DFT results

With DFT (r2SCAN), we obtain for Au4 Cu1 Sc5 in P4/mmm (remark: metallic, and in good metals electrons carry most of the heat) a bulk modulus divided by modulus of rigidity of 2.59, a longitudinal speed of sound of 4.23 km/s, a shear wave velocity of 2.14 km/s, a mean sound speed of 2.40 km/s, a θ_Debye of 268 K and a minimum lattice thermal conductivity κ_min of 0.67 W/m-K.
Calculations on Ni3 Si1 Y2 in P6_3/mmc with DFT (r2SCAN) (remark: metallic, and in good metals electrons carry most of the heat) yield a bulk modulus divided by modulus of rigidity of 1.92, a longitudinal speed of sound of 5.60 km/s, a shear wave velocity of 3.10 km/s, a mean sound speed of 3.46 km/s, a θ_Debye of 413 K and a minimum lattice thermal conductivity κ_min of 1.1 W/m-K.
With DFT (r2SCAN), we obtain for LaPd3B in P4mm (remark: metallic, and in good metals electrons carry most of the heat) a bulk modulus divided by modulus of rigidity of 3.33, a longitudinal speed of sound of 4.61 km/s, a shear wave velocity of 2.14 km/s, a mean sound speed of 2.41 km/s, a θ_Debye of 281 K and a minimum lattice thermal conductivity κ_min of 0.76 W/m-K.
Calculations on Y2CoCu in P21/m with DFT (r2SCAN) (remark: metallic, and in good metals electrons carry most of the heat) yield a bulk modulus divided by modulus of rigidity of 3.06, a longitudinal speed of sound of 3.95 km/s, a shear wave velocity of 1.88 km/s, a mean sound speed of 2.12 km/s, a θ_Debye of 228 K and a minimum lattice thermal conductivity κ_min of 0.56 W/m-K.
Calculations on Ag6 F12 Si1 in R-3 with DFT (r2SCAN) (remark: metallic, and in good metals electrons carry most of the heat) yield a bulk modulus divided by modulus of rigidity of 9.34, a longitudinal speed of sound of 3.56 km/s, a shear wave velocity of 1.09 km/s, a mean sound speed of 1.24 km/s, a θ_Debye of 152 K and a minimum lattice thermal conductivity κ_min of 0.54 W/m-K.
With DFT (r2SCAN), we obtain for Mg1 Pr1 Si2 in I4_1/amd (remark: metallic, and in good metals electrons carry most of the heat) a bulk modulus divided by modulus of rigidity of 1.35, a longitudinal speed of sound of 5.93 km/s, a shear wave velocity of 3.62 km/s, a mean sound speed of 4.00 km/s, a θ_Debye of 431 K and a minimum lattice thermal conductivity κ_min of 0.96 W/m-K.
Calculations on P4 Sc2 Ti1 Zr1 in P2/m with DFT (r2SCAN) (remark: metallic, and in good metals electrons carry most of the heat) yield a bulk modulus divided by modulus of rigidity of 1.55, a longitudinal speed of sound of 7.38 km/s, a shear wave velocity of 4.35 km/s, a mean sound speed of 4.82 km/s, a θ_Debye of 549 K and a minimum lattice thermal conductivity κ_min of 1.3 W/m-K.
With DFT (r2SCAN), we obtain for Ba1 Pd1 Sn2 in Cmcm (remark: metallic, and in good metals electrons carry most of the heat) a bulk modulus divided by modulus of rigidity of 2.09, a longitudinal speed of sound of 3.66 km/s, a shear wave velocity of 1.98 km/s, a mean sound speed of 2.20 km/s, a θ_Debye of 216 K and a minimum lattice thermal conductivity κ_min of 0.46 W/m-K.